Calculated properties

| Formula | Case | Theory | Remark | Height above the topmost non-hydrogen atom of the adsorbate-free surface [Å] |
|---|---|---|---|---|
| bare cubic TaN(100), distorted | F atom (bonded to Ta of the surface; F-surface Ta 1.88 Å) of reacted hexafluorobutadiene (split into C4F2 (on N and Ta) and 4 × F (on Ta)), coverage 0.65 per nm² | r²SCAN+rVV10 | the thin slab distorts; the surface is metastable, as it has a lower form; other products may be lower | 1.6 |
| pristine molybdenum (110) substrate | C atom (bonded to 3 C and Ru; C-C 1.41 to 1.50 Å, C-Ru 2.20 Å; one of 2 alike) of intact adsorbed (2,4-dimethylpentadienyl)(ethylcyclopentadienyl)ruthenium, adsorbed at an areal density of 0.89/nm² | r²SCAN+rVV10 | partly dissociated, with a bond stretched by over 18% | 3.2 |
| surface-hydroxylated m-HfO2(-111) (2.3 OH_t and 2.3 OH_br per nm²) | F atom (bonded to W; F-W 1.86 Å) of intact adsorbed WF6, adsorbed at an areal density of 0.76/nm² | r²SCAN+rVV10 | - | 2.2 |
| bare AlN(10-10) | F atom (in F4W; bonded to W; F-W 1.87 Å) of reacted WF6 (split into F4W (on Al and N) and 2 × F (on Al)), coverage 1.08 per nm² | r²SCAN+rVV10 | other products may be lower | 3.2 |
| bare Ru(0001) | N atom (in C8H24N4Ta; bonded to 2 C and Ta, and to Ru of the surface; N-C 1.46 Å, N-Ta 2.32 Å, N-surface Ru 2.15 Å) of reacted Ta(NMe2)5 (split into C8H24N4Ta (on Ru) and C2H6N (on Ru)), coverage 0.99 per nm² | r²SCAN+rVV10 | other products may be lower | 2.2 |
| dried a-SiO2 with strained, exposed Si atoms and 1.4 free OH groups per nm² | N atom (in C9H17N2Zr; bonded to 2 C and Zr; N-C 1.44 to 1.46 Å, N-Zr 2.05 Å) of reacted ZrCp(NMe2)3 (split into C9H17N2Zr (on O) and C2H6N (on Si)), adsorbed at an areal density of 0.69/nm² | r²SCAN+rVV10 | one small patch, and a learned potential made the glass; the surface is metastable, as it has a lower form; other products may be lower | 2.6 |
| clean Si-Co-Si trilayer-terminated CoSi2(111) | C atom (bonded to 3 C and N; C-C 1.52 to 1.53 Å, C-N 1.55 Å) of intact adsorbed SiH2(NHtBu)2, adsorbed at an areal density of 0.91/nm² | r²SCAN+rVV10 | at best metastable, as a reacted form is lower | 3.3 |
| bare (110) face of NiAl | B atom (in B2H5; bonded to 3 H and B, and to 2 Ni and Al of the surface) of reacted B2H6 (split into B2H5 (on Al and Ni) and H (on Ni)), adsorbed at an areal density of 1.08/nm² | r²SCAN+rVV10 | other products may be lower | 1.5 |
| (2×2) phase of fcc-site O on Ir(111) at 1/4 ML coverage | C atom (in C5MoO5; bonded to O and Mo; C-O 1.14 Å, C-Mo 2.00 Å; one of 2 alike) of reacted Mo(CO)6 (split into C5MoO5 (on Ir and O) and CO (on Ir)), adsorbed at an areal density of 0.98/nm² | r²SCAN+rVV10 | other products may be lower | 1.8 |
| bare amorphous Al2O3 | Cl atom (in Cl3Hf; bonded to Hf; Cl-Hf 2.35 Å) of reacted HfCl4 (split into Cl3Hf (on Al and O) and Cl (on Al)), coverage 0.90 per nm² | r²SCAN+rVV10 | one small patch, and a learned potential made the glass; other products may be lower | 1.7 |
| bare (010) surface of NiSi (space group Pnma, b < a and b < c) | F atom (in F5W; bonded to W; F-W 1.89 Å) of reacted WF6 (split into F5W (on Si) and F (on Si)), adsorbed at an areal density of 0.89/nm² | r²SCAN+rVV10 | the thin slab distorts; the surface is metastable, as it has a lower form; other products may be lower | 2.0 |
| bare, unpassivated (001) surface of the C54 polymorph of TiSi2 | O atom (bonded to C; O-C 1.15 Å; one of 3 alike) of intact adsorbed W(CO)6, adsorbed at an areal density of 0.64/nm² | r²SCAN+rVV10 | the thin slab distorts; the surface is metastable, as it has a lower form; at best metastable, as a reacted form is lower | 4.4 |